Calculated properties

Q: What does r2SCAN meta-GGA give for monoclinic Na2In3Br5 in C2/m, No. 12 (remark: without LO-TO splitting)?
A: The highest-frequency Γ mode without LO–TO splitting is 168 cm^-1.